With r2SCAN+rVV10, we obtain for Al2O3 (amorphous, initially bare) after 2-for-1 substitution of Cl for O at 5.4 O sites per square nanometer (1.11 nm² cell) (remark: a rebuilt layer, which a real surface needn't reach; from a provisional projection; one patch of a glass that a learned potential made) a mean ICOHP for Cl-Al pairs where the added Cl binds to 2 Al of -4.65 eV and an average Cl–Al ICOBI of added Cl atoms coordinated to 2 Al of 0.54. Calculations on an O atom (bonded to 3 Al at 1.73 to 1.87 Å; 2.4 Å from the defect's centre; 2.0 Å into the amorphous Al2O3 from the interface) at an O vacancy (charge +2; 1.0 Å into the amorphous Al2O3 from the interface) in a stack of amorphous Al2O3 on β-Ga2O3(-201) with r2SCAN ΔSCF on HSE06 geometries (remark: atoms' shifts narrowly missed their lab check; one small model of the interface; the glass has partly ordered; includes this model's interface dipole) yield an O 1s binding-energy shift (ΔEB) with respect to the average line in the β-Ga2O3 without the defect of 1.46 eV. Calculations on the gas-phase abstraction Mo((CH3)3CN)2(N(CH3)2)2 + H → Mo((CH3)3CN)2(CH3NCH2)(N(CH3)2) + H2 with transition-state theory with Eckart tunneling on ωB97M-V//ωB97X-D3(BJ) (remark: not checked against measurements) yield a log₁₀ reaction probability per collision (100 °C, high-pressure limit) of -4.0, a log₁₀ reaction probability per collision (200 °C, high-pressure limit) of -3.7, a log₁₀ reaction probability per collision (300 °C, high-pressure limit) of -3.5 and a log₁₀ reaction probability per collision (400 °C, high-pressure limit) of -3.3. Calculations on the band of the antisymmetric C-H stretch of CH3 bonded to three Mo (the lower in wavenumber of 2 such; one mode per cell) at the reacting site after the step AlMe3 → AlMe2* + Me* on bare Mo(110) (1.1 nm² cell) with r2SCAN+rVV10 (remark: such values missed their lab check in r2SCAN+rVV10; the product may have lower forms) yield a harmonic wavenumber of 2785 cm⁻¹, a fundamental frequency in the Morse oscillator model of 2640 cm⁻¹ and a harmonic wavenumber ν̃ of the deuterated analogue (D instead of H) of 2053 cm⁻¹.